Simulation summary

Calculations on the reaction PH2C(CH3)3(g) → PHC(CH3)3* + H* (dissociative adsorption) at the two atoms of one dimer (bare Si and bare Si) on clean Si(001)-(2×1) (2.36 nm² simulation cell) with transition-state theory on HSE06-D3(BJ)//r²SCAN+rVV10 (remark: r2SCAN+rVV10 missed its lab check on barriers) yield a log10 of the rate constant in s⁻¹ from the adsorbed state at 400 °C of 6.9, a log10 of the rate constant in s⁻¹ from the adsorbed state at 600 °C of 8.3, a log10 of the rate constant in s⁻¹ from the adsorbed state at 800 °C of 9.2 and a log10 of the rate constant in s⁻¹ from the adsorbed state at 1000 °C of 9.9.

Calculations on the reaction O-H* + O-HfBr3* → (O)2HfBr2* + HBr (later ligand exchange; following O-H* + HfBr4 → O-HfBr3* + HBr; the grafted Hf is bonded to one O and one OH of the surface) on OH-terminated amorphous SiO2 (4.1 OH/nm²) (1.45 nm² simulation cell) with transition-state theory on r²SCAN+rVV10 (remark: this method missed its lab check on barriers; one patch of a glass that a learned potential made; the products lie above the transition state) yield a log₁₀ of the first-order rate constant for barrier crossing at 100 °C, in s⁻¹ of 6.1, a log₁₀ of the first-order rate constant for barrier crossing at 200 °C, in s⁻¹ of 7.6, a log₁₀ of the first-order rate constant for barrier crossing at 300 °C, in s⁻¹ of 8.5 and a log₁₀ of the first-order rate constant for barrier crossing at 400 °C, in s⁻¹ of 9.2.

With transition-state theory on r²SCAN+rVV10, we obtain for the reaction BH* → B* + H* (decomposition of an adsorbed fragment; the group's H moves to a surface Ge atom that is three or more bonds from its site) bridging neighbouring atoms of two dimers in one row (Ge and Ge) on otherwise clean Si(001)-2×1, with its top layer of Ge (2.36 nm² cell) (remark: this method missed its lab check on barriers; a lower path may exist; a spin crossing wasn't calculated; a state with two lone dangling bonds may have a lower, spin-polarized form; the reference surface relaxed to a lower form; the surface rearranged as it relaxed) a log₁₀ of the first-order rate constant for barrier crossing at 400 °C, in s⁻¹ of -5.1, a log₁₀ of the first-order rate constant for barrier crossing at 600 °C, in s⁻¹ of -0.8, a log₁₀ of the first-order rate constant for barrier crossing at 800 °C, in s⁻¹ of 1.9 and a log₁₀ of the first-order rate constant for barrier crossing at 1000 °C, in s⁻¹ of 3.8.